- triclinic GeSb₂Se₇ (space group P1̄, no. 2): r2SCAN+rVV10 mass density 4.83 g/cm3, energy above the lowest-energy combination of other phases 60 meV atom⁻¹, cohesive energy per atom 3.03 eV/atom
- tetragonal BeHf₂O₄ (space group I4/mmm, no. 139): PBEsol mass density 10.95 g/cm3, energy above the lowest-energy combination of other phases 638 meV atom⁻¹, DOS(EF) 0.49 per eV per atom
- VAsO4F (space group P2/c): r2SCAN+U+rVV10 mass density 5.14 g/cm3, energy above the lowest-energy combination of other phases 91 meV atom⁻¹
- BiIr2O7 (space group P4122): r2SCAN+rVV10 mass density 9.19 g/cm3, energy above the lowest-energy combination of other phases 77 meV atom⁻¹, cohesive energy per atom 4.66 eV/atom, DOS(EF) 0.42 per eV per atom
- monoclinic Fe₅Co₂Al₇ (space group P2/m, no. 10): r2SCAN mass density 5.70 g/cm3, energy above the lowest-energy combination of other phases 40 meV atom⁻¹, cohesive energy per atom 4.42 eV/atom, DOS(EF) 0.21 per eV per atom
- cubic YCr (space group Pm3̄m, no. 221): r2SCAN mass density 4.81 g/cm3, energy above the lowest-energy combination of other phases 69 meV atom⁻¹, cohesive energy per atom 3.73 eV/atom, DOS(EF) 0.15 per eV per atom
- Mn3Ir13 (space group R-3m): r2SCAN mass density 19.68 g/cm3, energy above the lowest-energy combination of other phases 47 meV atom⁻¹, cohesive energy per atom 6.55 eV/atom, DOS(EF) 0.72 per eV per atom
- rhombohedral PtV₂Te₃ (space group R3̄m, no. 166): r2SCAN+rVV10 mass density 8.24 g/cm3, energy above the lowest-energy combination of other phases 147 meV atom⁻¹, cohesive energy per atom 4.34 eV/atom, DOS(EF) 0.50 per eV per atom
- InGaS (space group P31m): r2SCAN+rVV10 mass density 5.48 g/cm3, energy above the lowest-energy combination of other phases 191 meV atom⁻¹, cohesive energy per atom 3.24 eV/atom, DOS(EF) 0.08 per eV per atom
- In3Ti2N5 (space group P3): r2SCAN mass density 6.19 g/cm3, energy above the lowest-energy combination of other phases 69 meV atom⁻¹, cohesive energy per atom 4.83 eV/atom, DOS(EF) 0.11 per eV per atom
- cubic TmFePd₆ (space group Fm3̄m, no. 225): r2SCAN mass density 11.55 g/cm3, energy above the lowest-energy combination of other phases 43 meV atom⁻¹, DOS(EF) 0.44 per eV per atom
- Ca2WAl (space group Cmcm): r2SCAN mass density 4.11 g/cm3, energy above the lowest-energy combination of other phases 86 meV atom⁻¹, cohesive energy per atom 4.01 eV/atom, DOS(EF) 0.71 per eV per atom
- triclinic Bi₂NiHfO₆ (space group P1̄, no. 2): r2SCAN+U+rVV10 mass density 8.58 g/cm3, energy above the lowest-energy combination of other phases 61 meV atom⁻¹
- NiPtCu (space group I4mm): r2SCAN mass density 13.97 g/cm3, energy above the lowest-energy combination of other phases 87 meV atom⁻¹, cohesive energy per atom 4.79 eV/atom, DOS(EF) 0.93 per eV per atom
- hexagonal Sn₄C (space group P6/m, no. 175): r2SCAN mass density 6.59 g/cm3, energy above the lowest-energy combination of other phases 138 meV atom⁻¹, cohesive energy per atom 3.99 eV/atom, DOS(EF) 0.43 per eV per atom
- monoclinic CuTaF₈ (space group P2₁/c, no. 14): r2SCAN+rVV10 mass density 5.09 g/cm3, energy above the lowest-energy combination of other phases 15 meV atom⁻¹, cohesive energy per atom 4.71 eV/atom
- orthorhombic Y₂MnBBi (space group Cmmm, no. 65): r2SCAN+rVV10 mass density 6.90 g/cm3, energy above the lowest-energy combination of other phases 99 meV atom⁻¹, cohesive energy per atom 4.79 eV/atom, DOS(EF) 0.44 per eV per atom
- orthorhombic SrCaRu₂Os₂As₄ (space group C222, no. 21): r2SCAN mass density 8.77 g/cm3, energy above the lowest-energy combination of other phases 127 meV atom⁻¹, cohesive energy per atom 4.98 eV/atom, DOS(EF) 0.34 per eV per atom
- monoclinic AlGe₃N₅ (space group C2/m, no. 12): r2SCAN mass density 4.86 g/cm3, energy above the lowest-energy combination of other phases 42 meV atom⁻¹, cohesive energy per atom 4.80 eV/atom
- orthorhombic TiGe (space group Cmcm, no. 63): r2SCAN mass density 6.26 g/cm3, cohesive energy per atom 4.91 eV/atom, DOS(EF) 0.453 per eV per atom [measured: TiGe (orthorhombic, Pmm2): density = 5.86 g/cm³]
- triclinic BaZrNbSe₅ (space group P1, no. 1): r2SCAN mass density 5.12 g/cm3, cohesive energy per atom 4.90 eV/atom, DOS(EF) 0.093 per eV per atom
- tetragonal CaB₂C₂ (space group P4/mbm, no. 127): r2SCAN+rVV10 mass density 2.69 g/cm3, energy above the lowest-energy combination of other phases 23 meV atom⁻¹, cohesive energy per atom 6.47 eV/atom, DOS(EF) 0.11 per eV per atom
- cubic Sr₃YFe₄Sn₁₂ (space group Pm3̄n, no. 223): r2SCAN mass density 6.94 g/cm3, energy above the lowest-energy combination of other phases 197 meV atom⁻¹, cohesive energy per atom 3.54 eV/atom, DOS(EF) 0.50 per eV per atom
- rhombohedral Sr₃MnAsF₅ (space group R3̄m, no. 166): r2SCAN+U mass density 4.39 g/cm3, energy above the lowest-energy combination of other phases 65 meV atom⁻¹